First-principles data

Q: What does PET-OMat-S (machine-learned potential) give for Hg3Zn3S4Te2 [Cm]?
A: The modulus of rigidity (Hill average) is 18.74 GPa, the modulus of elasticity (Hill average) is 49.78 GPa, the highest phonon frequency at q = 0 for the cell used in the calculation is 284.1 cm-1, the Hill-averaged Poisson ratio is 0.328, the aggregate compressional wave velocity VP is 3.450 km/s and the S-wave velocity of the polycrystalline material is 1.744 km/s.

Q: What does DFT-r2SCAN give for monoclinic Pb4SSeTe2 [#8] (remark: doubtful)?
A: The mh* (harmonic average over directions) is 0.132 m0.

Q: What does mBEEF give for cubic gadolinium titanate [#227]?
A: The maximum atom-resolved spin moment is 6.817 μ_B.
In experiments on it, the ordered moment is 7 μB (pyrochlore, polycrystal, for Gd, 0.8 K, on the ordered three quarters of Gd spins, intermediate phase, 160Gd-enriched, polarised neutron diffraction).

Task: estimate the r²SCAN+SOC result for ZrSnS4 [Pmn21].
Answer: calculated smallest valence-to-conduction band gap at the same k-point 0.884 eV

Q: What does HSE06+D3 give for a sheet of Mo2S2SeTe [Cm] (1 layer)?
A: The energy of cleavage is 0.35 J/m2.

Q: What does r²SCAN+rVV10 give for ZrSnPtSe4S2 [Cm]?
A: The electron effective mass m* is 0.79 m0.

Task: estimate the DFT-PBEsol result for a neutral Ge vacancy (site 3 of 3) in La2Rh3ZnGe4 [P-4m2] (30-atom cell, from the pure elements).
Answer: E_form 1.94 eV

Task: estimate the DFT-HSE06 result for trigonal Ga2Pt2CaBa [#164] (remark: doubtful: it includes the strain energy of another functional's geometry).
Answer: enthalpy of formation -0.88 eV per atom

Task: estimate the HISS result for a (100)-oriented surface of tetragonal TiZrAs [#139] (t_film = 7.5 Å).
Answer: work function φ 3.72 eV

Q: What does DFT-HSE06 give for Ti substituting for Zr (9-fold site) in orthorhombic Ga5Zr3 [#63] (1 in every 12 substituted)?
A: The density of states within about 0.4 eV of the Fermi energy is 0.305 states/eV per atom.

Q: What does DFT-HSE06 give for Hg substituting for Al in rhombohedral Al2CoFe4 [#166] (1 in every 8 substituted)?
A: The density of states within about 0.4 eV of the Fermi energy is 0.338 states/eV per atom, the spin polarization around the Fermi energy is -31.20 %, the total spin magnetic moment of the cell is 48.61 μ_B and the maximum atom-resolved spin moment is 3.016 μ_B.

Task: estimate the DFT-r2SCAN result for a neutral Cu vacancy in CuSbSe [Pnma] (24-atom cell, from the pure elements) (remark: doubtful).
Answer: E_form 0.14 eV

Task: estimate the DFT-PBEsol result for monoclinic Ni7Fe2Y2La [#5] (remark: doubtful: the average over energy may be far from the value at the Fermi level itself, and can even change the other way).
Answer: density of states within about 0.4 eV of the Fermi energy 0.930 states/eV per atom

Q: What does DFT-PBEsol give for Ni substituting for Co (site 2 of 2) in orthorhombic Co4Zr3Hf3Si6 [#38] (1 in every 12 substituted)?
A: The substitutional energy is -0.12 eV.

Task: estimate the DFT-HSE06 result for a (11-20)-oriented surface of trigonal Ti2HfSiC4 [#156] (t_film = 6.7 Å).
Answer: E_surf 1.88 J/m2

Q: What does LDA (VWN) give for cubic U3HfN4 [#221]?
A: The magnetization M is 0.21 μ_B/atom.